Within r²SCAN, CrFeRh6 (#123) is found to have a mean Bader atomic volume of chromium of 9.5 Å^3, a mean Bader atomic volume of iron of 10.0 Å^3 and a mean Bader atomic volume of rhodium of 14.8 Å^3.

Within r2SCAN+rVV10, AgPbZnCl5 (C2/c) is found to have a mean Bader atomic volume of silver of 24.0 Å^3, a mean Bader atomic volume of lead of 24.7 Å^3, a mean Bader atomic volume of zinc of 12.7 Å^3 and a mean Bader atomic volume of chlorine of 31.7 Å^3.

Ru2HfGa (#123) was studied in r²SCAN, where its mean Bader atomic volume of ruthenium equals 18.2 Å^3, its mean Bader atomic volume of hafnium equals 12.2 Å^3 and its mean Bader atomic volume of gallium equals 12.1 Å^3.

Within r2SCAN+rVV10, C14H12CuN4O4 (#15) is found to have a mean Bader atomic volume of copper of 11.6 Å^3, a mean Bader atomic volume of carbon of 9.6 Å^3, a mean Bader atomic volume of oxygen of 16.2 Å^3, a mean Bader atomic volume of nitrogen of 14.0 Å^3 and a mean Bader atomic volume of hydrogen of 5.5 Å^3.

Within r2SCAN+rVV10, PuSbOSe2 (#129) is found to have a mean Bader atomic volume of plutonium of 18.8 Å^3, a mean Bader atomic volume of antimony of 22.8 Å^3, a mean Bader atomic volume of oxygen of 11.5 Å^3 and a mean Bader atomic volume of selenium of 29.2 Å^3.

Ti2CrGa (P4/mmm) was studied in r²SCAN, where its mean Bader atomic volume of titanium equals 11.2 Å^3, its mean Bader atomic volume of chromium equals 16.9 Å^3 and its mean Bader atomic volume of gallium equals 19.9 Å^3.

Within r2SCAN+U, KFePO4 (#14) is found to have a mean Bader atomic volume of potassium of 20.2 Å^3, a mean Bader atomic volume of iron of 12.5 Å^3, a mean Bader atomic volume of phosphorus of 2.8 Å^3 and a mean Bader atomic volume of oxygen of 16.8 Å^3.

Al2O3 (#11) was studied in r²SCAN, where its mean Bader atomic volume of aluminum equals 3.4 Å^3 and its mean Bader atomic volume of oxygen equals 14.7 Å^3.

Lu6Ni2Ga (Immm) was studied in r²SCAN, where its mean Bader atomic volume of lutetium equals 20.0 Å^3, its mean Bader atomic volume of nickel equals 23.9 Å^3 and its mean Bader atomic volume of gallium equals 33.5 Å^3.

Within r²SCAN, Rh2VSi (#139) is found to have a mean Bader atomic volume of rhodium of 15.7 Å^3, a mean Bader atomic volume of vanadium of 9.0 Å^3 and a mean Bader atomic volume of silicon of 12.1 Å^3.

Within r²SCAN, BaMg(SeO4)2 (#148) is found to have a mean Bader atomic volume of barium of 24.3 Å^3, a mean Bader atomic volume of magnesium of 4.7 Å^3, a mean Bader atomic volume of selenium of 8.0 Å^3 and a mean Bader atomic volume of oxygen of 15.0 Å^3.

Within r²SCAN, Li8Sb2Te (Immm) is found to have a mean Bader atomic volume of lithium of 4.0 Å^3, a mean Bader atomic volume of antimony of 60.7 Å^3 and a mean Bader atomic volume of tellurium of 57.7 Å^3.

Within r2SCAN+rVV10, Ca4SbAs2 (#122) is found to have a mean Bader atomic volume of calcium of 14.8 Å^3, a mean Bader atomic volume of antimony of 46.3 Å^3 and a mean Bader atomic volume of arsenic of 40.7 Å^3.

MgPt5P (#123) was studied in r²SCAN, where its mean Bader atomic volume of magnesium equals 5.0 Å^3, its mean Bader atomic volume of platinum equals 18.1 Å^3 and its mean Bader atomic volume of phosphorus equals 10.8 Å^3.

Within r²SCAN, Ti6Fe5Cu (#71) is found to have a mean Bader atomic volume of titanium of 10.2 Å^3, a mean Bader atomic volume of iron of 16.9 Å^3 and a mean Bader atomic volume of copper of 16.5 Å^3.

Within r²SCAN, KCl2F8 (#97) is found to have a mean Bader atomic volume of potassium of 19.9 Å^3, a mean Bader atomic volume of chlorine of 13.2 Å^3 and a mean Bader atomic volume of fluorine of 16.1 Å^3.

Sc6CP2 (P21/c) was studied in r²SCAN, where its mean Bader atomic volume of scandium equals 15.1 Å^3, its mean Bader atomic volume of carbon equals 18.1 Å^3 and its mean Bader atomic volume of phosphorus equals 29.6 Å^3.

CeVO4Cl (C2/m) was studied in r²SCAN, where its mean Bader atomic volume of cerium equals 15.6 Å^3, its mean Bader atomic volume of vanadium equals 7.6 Å^3, its mean Bader atomic volume of oxygen equals 15.7 Å^3 and its mean Bader atomic volume of chlorine equals 29.2 Å^3.

Mn3Ir (#59) was studied in r²SCAN, where its mean Bader atomic volume of manganese equals 11.7 Å^3 and its mean Bader atomic volume of iridium equals 21.7 Å^3.

SmTiO3 (#62) was studied in r2SCAN+U, where its mean Bader atomic volume of samarium equals 14.8 Å^3, its mean Bader atomic volume of titanium equals 7.8 Å^3 and its mean Bader atomic volume of oxygen equals 12.6 Å^3.

Ba2Mg6Au3 (P-62m) was studied in r²SCAN, where its mean Bader atomic volume of barium equals 28.8 Å^3, its mean Bader atomic volume of magnesium equals 15.3 Å^3 and its mean Bader atomic volume of gold equals 48.0 Å^3.

Within r2SCAN+rVV10, CsAt2 (#139) is found to have a mean Bader atomic volume of cesium of 40.6 Å^3 and a mean Bader atomic volume of astatine of 57.7 Å^3.

Tl2AgI3 (#148) was studied in r2SCAN+rVV10, where its mean Bader atomic volume of thallium equals 30.5 Å^3, its mean Bader atomic volume of silver equals 21.8 Å^3 and its mean Bader atomic volume of iodine equals 41.1 Å^3.

Within r²SCAN, Pd3ZnSb8 (#148) is found to have a mean Bader atomic volume of palladium of 19.9 Å^3, a mean Bader atomic volume of zinc of 16.0 Å^3 and a mean Bader atomic volume of antimony of 26.0 Å^3.

Within r2SCAN+rVV10, Tm(OH)2Cl (#62) is found to have a mean Bader atomic volume of thulium of 12.2 Å^3, a mean Bader atomic volume of oxygen of 12.6 Å^3, a mean Bader atomic volume of hydrogen of 2.0 Å^3 and a mean Bader atomic volume of chlorine of 25.7 Å^3.

Within r²SCAN, YbBi2O4Br (#123) is found to have a mean Bader atomic volume of ytterbium of 12.0 Å^3, a mean Bader atomic volume of bismuth of 20.1 Å^3, a mean Bader atomic volume of oxygen of 13.1 Å^3 and a mean Bader atomic volume of bromine of 32.5 Å^3.

Within r²SCAN, RbNaZrO3 (#15) is found to have a mean Bader atomic volume of rubidium of 26.0 Å^3, a mean Bader atomic volume of sodium of 8.5 Å^3, a mean Bader atomic volume of zirconium of 11.4 Å^3 and a mean Bader atomic volume of oxygen of 18.3 Å^3.

CaLa3Rh2Si6 (P6/mmm) was studied in r²SCAN, where its mean Bader atomic volume of calcium equals 14.0 Å^3, its mean Bader atomic volume of lanthanum equals 21.7 Å^3, its mean Bader atomic volume of rhodium equals 23.6 Å^3 and its mean Bader atomic volume of silicon equals 21.8 Å^3.

Eu5Pt2 (#15) was studied in r²SCAN, where its mean Bader atomic volume of europium equals 27.5 Å^3 and its mean Bader atomic volume of platinum equals 39.4 Å^3.

SrB2O(OH)6·2H2O (#2) was studied in r2SCAN+rVV10, where its mean Bader atomic volume of strontium equals 16.5 Å^3, its mean Bader atomic volume of hydrogen equals 1.8 Å^3, its mean Bader atomic volume of boron equals 1.2 Å^3 and its mean Bader atomic volume of oxygen equals 15.9 Å^3.

Within r²SCAN, Ca2Au7Sn2 (#12) is found to have a mean Bader atomic volume of calcium of 13.6 Å^3, a mean Bader atomic volume of gold of 23.2 Å^3 and a mean Bader atomic volume of tin of 23.3 Å^3.

Within r2SCAN+rVV10, C7H7CoNO6 (#15) is found to have a mean Bader atomic volume of nitrogen of 12.8 Å^3, a mean Bader atomic volume of hydrogen of 3.1 Å^3, a mean Bader atomic volume of cobalt of 9.4 Å^3, a mean Bader atomic volume of carbon of 8.4 Å^3 and a mean Bader atomic volume of oxygen of 15.8 Å^3.